[transition-state theory on r2SCAN+rVV10 (no better than guessing on published processes)] pristine Ru(0001) compared to a-HfO2 with a surface OH density of 6.7 per nm², initial uptake of tricarbonyl(trimethylenemethane)ruthenium after the inhibitor acetylacetone (enol) (100 Pa; a full layer wherever it stays), precursor supplied at 10 Pa (remark: this method missed its lab check on sticking probabilities; first steps on ideal surfaces, not a film's selectivity; one patch of a glass that a learned potential made; this approach missed its lab check on selectivity; uptake on Ru(0001) is rough): log10 of the uptake rate on Ru(0001) over that on HfO2 (150 °C) = 19.1, log10 of the uptake rate on Ru(0001) over that on HfO2 (250 °C) = 15.4, log10 of the uptake rate on Ru(0001) over that on HfO2 (350 °C) = 12.9